Calculated properties

1. Mg4Zn3O7 [I4/mmm, tetragonal]: r2SCAN volume 9.5 Å³ per atom
2. Li2TlAsCl6 [R-3, rhombohedral]: evGW0@PBEsol computed smallest direct gap 4.771 eV
3. defect chalcopyrite zinc aluminum telluride: LDA energy relative to the P-42m structure -4.88 meV/atom
4. In4PAs2Sb [I-42m]: r²SCAN+SOC formation energy -0.34 eV per atom
5. ordered AuAlS1.5Se0.5 [C2, monoclinic], on the lattice of Ag2Al2S3Se: r2SCAN lowest optical phonon at the zone centre (negative if imaginary) 35.75 cm⁻¹, mean electronic relative permittivity 6.438, long-wavelength refractive index (mean over directions) 2.537
6. Pb5Se4Te [C2/m], +0.75% uniaxial strain along [001]: LDA volume 28.1 Å³ per atom
7. ordered MgSn0.5Si0.5As2 [I-4, tetragonal]: r2SCAN mean electron effective mass 0.14 electron masses
8. beryllium sulfide (BeS) [P-3m1, trigonal]: HSE06+D3(BJ) computed band gap 4.51 eV [expt.: BeS (F-43m): band gap 5.5 eV]
9. Y2AgCu [P4/mmm, tetragonal]: N12 formation energy -0.19 eV per atom
10. palladium ditelluride (PdTe2) [P-3m1, trigonal]: rSCAN density of states within about 0.2 eV of the Fermi level 0.461 states/eV per atom, mean Fermi velocity 6.499 10⁵ m/s
11. RbKO2 [C2/c], +1.5% uniaxial strain along [001]: r2SCAN (remark: without LO-TO splitting) highest zone-center phonon frequency 834 cm⁻¹
12. CaRu2SiGe [I4mm, tetragonal]: r2SCAN resistivity times mean free path, ρλ (along c) 42.60 10⁻¹⁶ Ω m²